Calculations on Si–N bond cleavage in the silicon oxynitride cluster model Si(OSiH3)2(NH2)-NHSiH3 by H2F3⁻ in aqueous solution (associative attack at 1 molar etchant, with 3 more water molecules included explicitly) with ωB97M-V/SMD//B3LYP-D4 (remark: this method missed its lab check) yield a Gibbs energy of the reactant complex relative to the separated reactants (25 °C) of 16.1 kJ/mol, a Gibbs energy of the first transition state relative to the separated reactants (Si-F forms, 25 °C) of 22.1 kJ/mol, a Gibbs energy of the first intermediate relative to the separated reactants (adduct, 25 °C) of -34.7 kJ/mol, a Gibbs energy of the second intermediate relative to the separated reactants (adduct, 25 °C) of -7.6 kJ/mol, a Gibbs energy of the third transition state relative to the separated reactants (Si-F forms, 25 °C) of 15.0 kJ/mol and a Gibbs energy of the third intermediate relative to the separated reactants (adduct, 25 °C) of -66.3 kJ/mol.
With ωB97M-V/SMD//B3LYP-D4, we obtain for the oxidative attack of H2O2 on the Si–Si bond of the SiGe model cluster SiF3-Si(SiH3)(GeH3)2 in aqueous solution (1 M etchant, +3 explicit H2O, multi-step oxidation) (remark: this method missed its lab check) a Gibbs energy of the reactant complex relative to the separated reactants (25 °C) of 28.4 kJ/mol, a Gibbs energy of the first transition state relative to the separated reactants (Si-O forms and H transfer, 25 °C) of 36.7 kJ/mol, a Gibbs energy of the intermediate relative to the separated reactants (adduct, 25 °C) of 31.5 kJ/mol, a Gibbs energy of the second transition state relative to the separated reactants (2 Si-O bonds form, Si-Si breaks, O-O breaks and H transfer, 25 °C) of 65.1 kJ/mol and a Gibbs energy of the product complex relative to the separated reactants (25 °C) of -489.6 kJ/mol.
Calculations on H3O⁺-mediated Zn–S bond hydrolysis in Zn(OH)(H2O)2–SH (ZnS cluster model) in aqueous solution (3 more waters included explicitly, 1 mol dm⁻³ etchant, proceeds by hydrolysis) with ωB97M-V/SMD//B3LYP-D4 (remark: this method missed its lab check; includes the metal's uptake of water; the metal may hold too few waters) yield a Gibbs energy of the reactant complex relative to the separated reactants (25 °C) of -42.5 kJ/mol, a Gibbs energy of the transition state relative to the separated reactants (Zn-S breaks, 25 °C) of 13.1 kJ/mol and a Gibbs energy of the product complex relative to the separated reactants (25 °C) of -8.1 kJ/mol.
Calculations on the cleavage of the Sn–O bond by HF in water for the Sn(OH)3-OSn(OH)3 cluster model of SnO2 (6 added explicit waters, c(etchant) = 1 mol/L, via initial addition of the new group to the metal) with r2SCAN-D4/SMD//B3LYP-D4 (remark: this method missed its lab check; includes the metal's uptake of water; the metal may hold too few waters; forms with a further bridge, which can be much lower, were left out) yield a Gibbs energy of the reactant complex relative to the separated reactants (25 °C) of -131.4 kJ/mol, a Gibbs energy of the first transition state relative to the separated reactants (Sn-F forms and 2 H transfers, 25 °C) of -85.9 kJ/mol, a Gibbs energy of the first intermediate relative to the separated reactants (with the bond whole and a new group other than water on the metal, 25 °C) of -156.4 kJ/mol, a Gibbs energy of the second intermediate relative to the separated reactants (with the bond whole and a new group other than water on the metal, 25 °C) of -111.7 kJ/mol and a Gibbs energy of the product complex relative to the separated reactants (25 °C) of -133.0 kJ/mol.
With LC-ωPBE-D3(BJ)/SMD//B3LYP-D4, we obtain for the aqueous cleavage of the Si-N bond of Si(NH2)2F-N(SiH3)2 (a cluster model of silicon nitride) by H3PO4 with H3O⁺ (3 further explicit waters, etchant at 1 mol/L, its parts already together, associative path) (remark: this method missed its lab check) a Gibbs energy of the reactant complex relative to the separated reactants (25 °C) of -8.8 kJ/mol, a Gibbs energy of the first intermediate relative to the separated reactants (adduct, 25 °C) of -35.7 kJ/mol, a Gibbs energy of the second transition state relative to the separated reactants (H transfer, 25 °C) of -38.1 kJ/mol, a Gibbs energy of the second intermediate relative to the separated reactants (adduct, 25 °C) of -71.1 kJ/mol, a Gibbs energy of the third intermediate relative to the separated reactants (adduct, 25 °C) of -97.0 kJ/mol and a Gibbs energy of the fourth intermediate relative to the separated reactants (adduct, 25 °C) of -94.1 kJ/mol.
With PBE0-D3(BJ)/SMD//B3LYP-D4, we obtain for the aqueous-phase hydrolysis of the Si-O linkage by water in the Si(OH)2F-OSi(OH)3 cluster representing SiO2 (no further explicit solvent waters, etchant at 1 M, associative pathway) (remark: this method missed its lab check) a Gibbs energy of the reactant complex relative to the separated reactants (25 °C) of -0.4 kJ/mol, a Gibbs energy of the first transition state relative to the separated reactants (Si-O forms, 25 °C) of 44.7 kJ/mol, a Gibbs energy of the intermediate relative to the separated reactants (adduct, 25 °C) of 40.2 kJ/mol, a Gibbs energy of the second transition state relative to the separated reactants (Si-O breaks and H transfer, 25 °C) of 125.5 kJ/mol and a Gibbs energy of the product complex relative to the separated reactants (25 °C) of 25.9 kJ/mol.
With LC-ωPBE-D3(BJ)/SMD//B3LYP-D4, we obtain for Ta–O bond cleavage in TaO(OH)2-OTaO(OH)2 (a cluster model of Ta2O5) by F⁻ in aqueous solution (4 added explicit waters, c(etchant) = 1 mol/L, via initial addition of the new group to the metal) (remark: this method missed its lab check; includes the metal's uptake of water; the metal may hold too few waters; forms with a further bridge, which can be much lower, were left out) a Gibbs energy of the reactant complex relative to the separated reactants (25 °C) of -90.8 kJ/mol, a Gibbs energy of the first transition state relative to the separated reactants (Ta-F forms, 25 °C) of -61.9 kJ/mol, a Gibbs energy of the first intermediate relative to the separated reactants (with the bond whole and a new group other than water on the metal, 25 °C) of -125.2 kJ/mol, a Gibbs energy of the second transition state relative to the separated reactants (2 H transfers, 25 °C) of -76.3 kJ/mol, a Gibbs energy of the second intermediate relative to the separated reactants (with the bond whole and a new group other than water on the metal, 25 °C) of -113.7 kJ/mol and a Gibbs energy of the third transition state relative to the separated reactants (Ta-O breaks, 25 °C) of -66.3 kJ/mol.
With r2SCAN-D4/SMD//B3LYP-D4, we obtain for the aqueous cleavage of the Si-H bond of SiH2(GeH3)-H (a cluster model of SiGe) by HF2⁻ with NH4⁺ (3 further explicit waters, etchant at 1 mol/L, its parts already together, associative path) (remark: this method missed its lab check) a Gibbs energy of the reactant complex relative to the separated reactants (25 °C) of 28.3 kJ/mol, a Gibbs energy of the first transition state relative to the separated reactants (Si-F forms and 2 H transfers, 25 °C) of 70.0 kJ/mol, a Gibbs energy of the intermediate relative to the separated reactants (adduct, 25 °C) of 57.4 kJ/mol, a Gibbs energy of the second transition state relative to the separated reactants (Si-H breaks and H transfer, 25 °C) of 67.5 kJ/mol and a Gibbs energy of the product complex relative to the separated reactants (25 °C) of -50.7 kJ/mol.
Calculations on the aqueous cleavage of the Si-N bond of Si(OH)3-NH2 (a cluster model of silicon nitride) by F⁻ (6 further explicit waters, etchant at 1 mol/L, associative path) with ωB97M-V/SMD//B3LYP-D4 (remark: this method missed its lab check) yield a Gibbs energy of the reactant complex relative to the separated reactants (25 °C) of 13.8 kJ/mol, a Gibbs energy of the first transition state relative to the separated reactants (Si-F forms, 25 °C) of 37.0 kJ/mol, a Gibbs energy of the intermediate relative to the separated reactants (adduct, 25 °C) of 2.8 kJ/mol, a Gibbs energy of the second transition state relative to the separated reactants (Si-N breaks, 25 °C) of 5.8 kJ/mol and a Gibbs energy of the product complex relative to the separated reactants (25 °C) of -30.2 kJ/mol.
With r2SCAN-D4/SMD//B3LYP-D4, we obtain for aqueous-phase scission of the germanium–selenium bond in GeH2(OH)-SeGeH3 (a molecular model for GeSe) by the OH⁻ ion (3 more waters included explicitly, 1 mol dm⁻³ etchant, proceeds directly with no adduct) (remark: this method missed its lab check) a Gibbs energy of the reactant complex relative to the separated reactants (25 °C) of -0.9 kJ/mol, a Gibbs energy of the transition state relative to the separated reactants (Ge-O forms, Ge-Se breaks and H transfer, 25 °C) of 31.7 kJ/mol and a Gibbs energy of the product complex relative to the separated reactants (25 °C) of -20.4 kJ/mol.
With LC-ωPBE-D3(BJ)/SMD//B3LYP-D4, we obtain for the aqueous-phase hydrolysis of the Zr-O linkage by water in the Zr(OH)3-OZr(OH)3 cluster representing ZrO2 (model with 3 extra explicit waters, bond hydrolysis in pure water) (remark: this method missed its lab check; includes the metal's uptake of water; the metal may hold too few waters; forms with a further bridge, which can be much lower, were left out) a Gibbs energy of the reactant complex relative to the separated reactants (25 °C) of -84.5 kJ/mol, a Gibbs energy of the transition state relative to the separated reactants (Zr-O breaks, 25 °C) of -33.0 kJ/mol and a Gibbs energy of the product complex relative to the separated reactants (25 °C) of -44.2 kJ/mol.
Calculations on H3O⁺-mediated Mo–O bond hydrolysis in MoO2(OH)–OMoO2OH (MoO3 cluster model) in aqueous solution (hydrolysis, 1 extra explicit water, 1 M etchant) with LC-ωPBE-D3(BJ)/SMD//B3LYP-D4 (remark: this method missed its lab check; includes the metal's uptake of water; the metal may hold too few waters; with so few waters the separated reactants lie too high, so the etchant seems too reactive; forms with a further bridge, which can be much lower, were left out) yield a Gibbs energy of the reactant complex relative to the separated reactants (25 °C) of 14.7 kJ/mol and a Gibbs energy of the product complex relative to the separated reactants (25 °C) of 53.5 kJ/mol.
Calculations on Sn–O bond cleavage in Sn(OH)-OSnOH (a cluster model of SnO) by F⁻ in aqueous solution (3 added explicit waters, c(etchant) = 1 mol/L, via initial addition of the new group to the metal) with LC-ωPBE-D3(BJ)/SMD//B3LYP-D4 (remark: this method missed its lab check; includes the metal's uptake of water; the metal may hold too few waters; forms with a further bridge, which can be much lower, were left out) yield a Gibbs energy of the reactant complex relative to the separated reactants (25 °C) of -54.1 kJ/mol, a Gibbs energy of the first transition state relative to the separated reactants (Sn-F forms, 25 °C) of -31.5 kJ/mol, a Gibbs energy of the intermediate relative to the separated reactants (with the bond whole and a new group other than water on the metal, 25 °C) of -77.5 kJ/mol, a Gibbs energy of the second transition state relative to the separated reactants (Sn-O breaks, 25 °C) of -47.3 kJ/mol and a Gibbs energy of the product complex relative to the separated reactants (25 °C) of -53.1 kJ/mol.
With PBE0-D3(BJ)/SMD//B3LYP-D4, we obtain for the aqueous cleavage of the Si-O bond of Si-OH at a corner of the cage Si4O6, whose other corners bear H (a cluster model of SiO2) by acid hydrolysis with H3O⁺ (associative attack at 1 molar etchant, with 3 more water molecules included explicitly) (remark: this method missed its lab check; probably too high, as the hydronium must stay beside the bond) a Gibbs energy of the reactant complex relative to the separated reactants (25 °C) of 25.6 kJ/mol, a Gibbs energy of the first transition state relative to the separated reactants (Si-O forms, 25 °C) of 69.0 kJ/mol, a Gibbs energy of the first intermediate relative to the separated reactants (adduct, 25 °C) of 59.0 kJ/mol, a Gibbs energy of the second transition state relative to the separated reactants (H transfer, 25 °C) of 65.3 kJ/mol, a Gibbs energy of the second intermediate relative to the separated reactants (adduct, 25 °C) of 64.9 kJ/mol and a Gibbs energy of the third transition state relative to the separated reactants (H transfer, 25 °C) of 70.8 kJ/mol.
Calculations on the aqueous cleavage of the Si-H bond of Si(OH)3-H by acid hydrolysis with H3O⁺ (3 further explicit waters, etchant at 1 mol/L, associative path) with ωB97M-V/SMD//B3LYP-D4 (remark: this method missed its lab check; probably too high, as the hydronium must stay beside the bond) yield a Gibbs energy of the reactant complex relative to the separated reactants (25 °C) of 29.4 kJ/mol, a Gibbs energy of the first intermediate relative to the separated reactants (adduct, 25 °C) of 62.7 kJ/mol, a Gibbs energy of the second intermediate relative to the separated reactants (adduct, 25 °C) of 65.6 kJ/mol and a Gibbs energy of the third transition state relative to the separated reactants (Si-H breaks and 2 H transfers, 25 °C) of 121.0 kJ/mol.
Calculations on the aqueous cleavage of the Si-O bond of SiF-O at a corner of the prism Si6O9, on the edge between its two triangles, whose other corners bear H (a cluster model of SiO2) by acid hydrolysis with H3O⁺ (associative attack at 1 molar etchant, with 3 more water molecules included explicitly) with ωB97M-V/C-PCM//B3LYP-D4 (remark: this method missed its lab check; probably too high, as the hydronium must stay beside the bond) yield a Gibbs energy of the reactant complex relative to the separated reactants (25 °C) of 41.0 kJ/mol, a Gibbs energy of the first transition state relative to the separated reactants (Si-O forms, 25 °C) of 86.2 kJ/mol, a Gibbs energy of the first intermediate relative to the separated reactants (adduct, 25 °C) of 87.0 kJ/mol, a Gibbs energy of the second transition state relative to the separated reactants (Si-O forms, 25 °C) of 102.5 kJ/mol, a Gibbs energy of the second intermediate relative to the separated reactants (adduct, 25 °C) of 99.1 kJ/mol and a Gibbs energy of the third intermediate relative to the separated reactants (adduct, 25 °C) of 102.8 kJ/mol.